{"formula": "dehydrated amorphous SiO2 surface exposing strained silicon atoms and bearing 1.4 free OH groups per square nanometer", "case": "C atom (in C4H10N; bonded to 3 H and C; one of 2 alike) of reacted SiH2(NEt2)2 (split into C4H12NSi (on O) and C4H10N (on Si)), coverage 0.69 × 10¹⁴ cm⁻²", "xc": "HSE06 ΔSCF on r2SCAN+rVV10 geometries", "remark": "not checked against measurements; one small patch, and a learned potential made the glass; the surface is metastable, as it has a lower form; other products may be lower", "core-level C 1s binding-energy shift (relative to C bonded to 3 H and C in gaseous SiH2(NEt2)2) [eV]": 0.07}
{"formula": "Mo(110)-(2×1) with 0.5 ML of O in threefold hollow sites", "case": "C atom (bonded to 2 H, O and C) of intact adsorbed EtOH, coverage 0.89 × 10¹⁴ cm⁻²", "xc": "RPBE ΔSCF on r2SCAN+rVV10 geometries", "remark": "not checked against measurements", "core-level C 1s binding-energy shift (relative to C bonded to 2 H, O and C in gaseous EtOH, after adding the adsorbate-free surface's work function) [eV]": -0.59}
{"formula": "bare Ru(0001) surface", "case": "C atom (bonded to 3 H and N; C-N 1.45 Å; one of 4 alike) of intact adsorbed Sn(NMe2)4, coverage 0.99 × 10¹⁴ cm⁻²", "xc": "PBEsol ΔSCF on r2SCAN+rVV10 geometries", "remark": "not checked against measurements; partly dissociated, with a bond stretched by over 18%; at best metastable, as a reacted form is lower", "work-function-corrected C 1s binding energy shift (adsorbate-free surface Φ added) from C bonded to 3 H and N in tetrakis(dimethylamido)tin(IV) vapour [eV]": -1.02}
{"formula": "bare W(110) surface", "case": "C atom (in CH3; bonded to 3 H, and to 3 W of the surface) of reacted Pt(MeCp)Me3 (split into C8H13Pt (on W) and CH3 (on W)), coverage 0.88 × 10¹⁴ cm⁻²", "xc": "PBEsol ΔSCF on r2SCAN+rVV10 geometries", "remark": "not checked against measurements; other products may be lower", "ΔE_B(C 1s) relative to C bound to 3 H and Pt in Pt(MeCp)Me3 vapor, vacuum-referenced by adding the adsorbate-free surface's work function [eV]": -0.25}
{"formula": "Ir(111) with a quarter monolayer of O adsorbed at fcc hollows in a (2×2) pattern", "case": "C atom (bonded to 3 H and C) of intact adsorbed BuSH, coverage 0.98 × 10¹⁴ cm⁻²", "xc": "PBEsol ΔSCF on r2SCAN+rVV10 geometries", "remark": "not checked against measurements", "core-level C 1s binding-energy shift (relative to C bonded to 3 H and C in gaseous BuSH, after adding the adsorbate-free surface's work function) [eV]": -0.86}
{"formula": "hydroxylated (-111) surface of monoclinic HfO2 with 2.3 terminal and 2.3 bridging OH groups per nm²", "case": "C atom (in C5H7O2; bonded to 3 H and C; one of 2 alike) of reacted acetylacetone (enol) (split into C5H7O2 (on Hf) and H (on O)), coverage 0.76 × 10¹⁴ cm⁻²", "xc": "PBEsol ΔSCF on r2SCAN+rVV10 geometries", "remark": "not checked against measurements; other products may be lower", "C 1s BE shift from Hacac vapor (reference atom: C bonded to 3 H and C, heavy-neighbor distance 1.50 Å) [eV]": -0.57}
{"formula": "amorphous Al2O3 with 7.2 OH per nm²", "case": "C atom (bonded to N and 2 C; one of 2 alike) of intact adsorbed benzotriazole, coverage 0.90 per nm²", "xc": "r2SCAN ΔSCF on r2SCAN+rVV10 geometries", "remark": "not checked against measurements; one small patch, and a learned potential made the glass; the surface is metastable, as it has a lower form", "core-level C 1s binding-energy shift (relative to C bonded to N and 2 C in gaseous benzotriazole, 1.38, 1.40 and 1.41 Å from its heavy neighbours) [eV]": 0.15, "initial-state part of the C 1s shift (relative to C bonded to N and 2 C in gaseous benzotriazole, 1.38, 1.40 and 1.41 Å from its heavy neighbours) [eV]": 1.06, "final-state (screening) part of the C 1s shift (relative to C bonded to N and 2 C in gaseous benzotriazole, 1.38, 1.40 and 1.41 Å from its heavy neighbours) [eV]": -0.91}
{"formula": "H-covered Si(100)-p(2×1) with all dimers doubly occupied (one H per dimer Si)", "case": "C atom (in C2HF3O2; bonded to 2 O and C, and to Si of the surface) of reacted CF3COOH (inserted into a surface Si-Si bond), coverage 0.85 × 10¹⁴ cm⁻²", "xc": "HSE06 ΔSCF on r2SCAN+rVV10 geometries", "remark": "not checked against measurements; other products may be lower", "C 1s core-electron binding energy shift (ΔCEBE) relative to C bound to 2 O and C in an isolated CF3COOH molecule [eV]": -4.03}
{"formula": "bare RuAl(110)", "case": "C atom (bonded to 3 H and C) of intact adsorbed acetylacetone (enol), coverage 1.00 per nm²", "xc": "r2SCAN ΔSCF on r2SCAN+rVV10 geometries", "remark": "not checked against measurements", "core-level C 1s binding-energy shift (relative to C bonded to 3 H and C in gaseous Hacac, 1.49 Å from its heavy neighbour, after adding the adsorbate-free surface's work function) [eV]": -1.61, "initial-state part of the C 1s shift (relative to C bonded to 3 H and C in gaseous Hacac, 1.49 Å from its heavy neighbour, after adding the adsorbate-free surface's work function) [eV]": 1.05, "final-state (screening) part of the C 1s shift (relative to C bonded to 3 H and C in gaseous Hacac, 1.49 Å from its heavy neighbour, after adding the adsorbate-free surface's work function) [eV]": -2.66}